First-principles data

[DFT (LDA)] Fe5CdO8 in F-43m, 6 GPa: average DOS within approximately ±0.4 eV of the Fermi level = 0.736 states/eV per atom, spin polarization near the Fermi level = -27.32 %, largest local magnetic moment (spin contribution) = 3.572 Bohr magnetons
[DFT-PBEsol] FeIr2NbO8 in Imm2: magnetization M = 0.06 μB per atom
[DFT (LDA)] H2SO4 in P212121: electron effective mass m* = 0.52 m_e
[PW91] TaCrN2 in P-3m1: magnetization M = 0.37 μB per atom
[DFT-PBEsol] ZrS2 in P21/c, +0.8% isotropic strain within the (010) plane: longest center-to-vertex distance in the S coordination polyhedron = 2.661 Å, out-of-plane strain normal to (010) = -0.624 %
[PET-OMAD-S (machine-learned potential)] Au4Ag in C2/m: G_H = 25.54 GPa, Young's modulus E in the Hill approximation = 72.42 GPa
[MACE-MPA-0 (machine-learned potential)] In3PAs2 in Imm2: lowest q = 0 optical phonon frequency ν_opt (minus sign if imaginary) = 59.19 cm⁻¹
[PBE+D3(BJ)] In5GaTe2Se4 in P3m1, uniaxial strain ∥ [11-20]: +1%: lattice parameter along the a axis = 4.096 Å, c lattice constant = 24.95 Å, D_calc = 5.532 g/cm³, mean distance to the closest neighbouring atom = 2.696 Å, shortest Te–neighbor distance in the first coordination shell = 2.814 Å, longest center-to-vertex distance in the Te coordination polyhedron = 2.818 Å
[WC] WS2, 2D sheet, +4.5% uniaxial strain along the shortest lattice vector, other dimensions fixed: E_vac − E_CBM = 4.24 eV
[PBE+D3(BJ)] Al4TeSe2S in P3m1: elastic constant C13 = 10.02 GPa, elastic constant C33 = 36.71 GPa, elastic constant C44 = 9.20 GPa, Voigt-Reuss-Hill Poisson ratio ν_VRH = 0.247
[DFT-PBE] ScN in Fm-3m, lattice fixed to that of InN: mean distance to the closest neighbouring atom = 2.350 Å, mean distance d_avg of the 6 nearest atoms from the Sc site = 2.350 Å
[PET-OMat-S (machine-learned potential)] CePd2Ga2 in P4/nmm, -0.75% isotropic strain within the (110) plane: volume per atom = 19.4 A^3/atom